Stillinger-Weber (force field) run on Zn5S4Se (space group R3m) finished: lowest zone-centre optic mode frequency (negative when imaginary) = 46.67 cm^-1
PBE run on MgAu2Al (space group P63/mmc) finished: lowest zone-centre optic mode frequency (negative when imaginary) = 38.46 cm^-1
PBEsol run on Mn2ZnS3 (space group Immm) (remark: not the ground state) finished: lowest zone-centre optic mode frequency (negative when imaginary) = 84.95 cm^-1
EAM (force field) run on NiAl5 (space group P2/m) finished: lowest zone-centre optic mode frequency (negative when imaginary) = 86.77 cm^-1
LDA run on GeSb2STe3 (space group R3m) finished: lowest zone-centre optic mode frequency (negative when imaginary) = 39.51 cm^-1
PET-OMat-S (machine-learned potential) run on HfZrWN3 (space group Imm2) finished: lowest zone-centre optic mode frequency (negative when imaginary) = -76.53 cm^-1
PET-OMat-S (machine-learned potential) run on TiVSi4 (space group Amm2) finished: lowest zone-centre optic mode frequency (negative when imaginary) = 173.5 cm^-1
PET-OMAD-S (machine-learned potential) run on Ti3Ta3Ru4Cu2 (space group P-3m1) finished: lowest zone-centre optic mode frequency (negative when imaginary) = 46.12 cm^-1
PBE run on TaNbN2 (space group Amm2) finished: lowest zone-centre optic mode frequency (negative when imaginary) = 167.3 cm^-1
MACE-MPA-0 (machine-learned potential) run on AgCu2Al3O6 (space group C2/m) finished: lowest zone-centre optic mode frequency (negative when imaginary) = 78.50 cm^-1
rev-vdW-DF2 run on BN (boron nitride) (space group P-6m2), two-dimensional crystal, number of layers: 3 finished: lowest zone-centre optic mode frequency (negative when imaginary) = 20.58 cm^-1
PBEsol run on In2AlPSb2 (space group Cm) finished: lowest zone-centre optic mode frequency (negative when imaginary) = 46.36 cm^-1
PBEsol run on Ni2AsBi (space group P-6m2) finished: lowest zone-centre optic mode frequency (negative when imaginary) = 118.3 cm^-1
rVV10 run on MoReS3Se (space group Pm) finished: lowest zone-centre optic mode frequency (negative when imaginary) = 116.2 cm^-1
PET-OMat-S (machine-learned potential) run on Fe2PtPd (space group Pmmm) finished: lowest zone-centre optic mode frequency (negative when imaginary) = 103.0 cm^-1
PBE run on Ru2NiCu (space group R-3m) finished: lowest zone-centre optic mode frequency (negative when imaginary) = 80.37 cm^-1
PBEsol run on Ti2CO (space group R-3m) finished: lowest zone-centre optic mode frequency (negative when imaginary) = 248.1 cm^-1
optB88-vdW run on WMoTe4 (space group Pmmn) finished: lowest zone-centre optic mode frequency (negative when imaginary) = 18.14 cm^-1
PBE run on CoCu2 (space group I4/mmm) finished: lowest zone-centre optic mode frequency (negative when imaginary) = 139.6 cm^-1
PET-OMAD-S (machine-learned potential) run on LiB2C4 (space group Amm2) finished: lowest zone-centre optic mode frequency (negative when imaginary) = 241.1 cm^-1
rigid-ion Morse (force field) run on MgZr2O5 (space group Cmcm) finished: lowest zone-centre optic mode frequency (negative when imaginary) = 64.60 cm^-1
PET-MAD-S 1.6+D3(BJ) (machine-learned potential) run on Sn2GeS2Se4 (space group Cm) finished: lowest zone-centre optic mode frequency (negative when imaginary) = 50.99 cm^-1
PET-MAD-S 1.6 (machine-learned potential) run on TiTaSi2 (space group Immm) finished: lowest zone-centre optic mode frequency (negative when imaginary) = -44.03 cm^-1
PET-OMat-S (machine-learned potential) run on Co2Cu2Al (space group Imm2) finished: lowest zone-centre optic mode frequency (negative when imaginary) = 133.6 cm^-1
rev-vdW-DF2 run on GeBiSbTe4 (space group R3m) finished: lowest zone-centre optic mode frequency (negative when imaginary) = 32.10 cm^-1
PBEsol run on K2MgH2F2 (space group I4/mmm) finished: lowest zone-centre optic mode frequency (negative when imaginary) = 108.5 cm^-1, average ε_∞ = 2.522, mean long-wavelength refractive index = 1.588, linear birefringence (e-ray index minus o-ray index) = 0.009
SevenNet-0 (machine-learned potential) run on Sr3Fe2O5 (space group Immm) finished: lowest zone-centre optic mode frequency (negative when imaginary) = 56.54 cm^-1
PET-OMat-S (machine-learned potential) run on Sr2PtAgAs2 (space group P-6m2) finished: lowest zone-centre optic mode frequency (negative when imaginary) = 51.84 cm^-1
PBE+D3(BJ) run on Hf4ZrS10 (space group C2/m) finished: lowest zone-centre optic mode frequency (negative when imaginary) = 49.71 cm^-1
SevenNet-l3i5 (machine-learned potential) run on ZrTiGeSi3 (space group C2) finished: lowest zone-centre optic mode frequency (negative when imaginary) = 113.5 cm^-1
PBE run on Ti3Pt2NiGe3 (space group I-4m2) finished: lowest zone-centre optic mode frequency (negative when imaginary) = 86.62 cm^-1
PET-OMat-S (machine-learned potential) run on BaCoNiAs2 (space group I-4m2) finished: lowest zone-centre optic mode frequency (negative when imaginary) = 83.11 cm^-1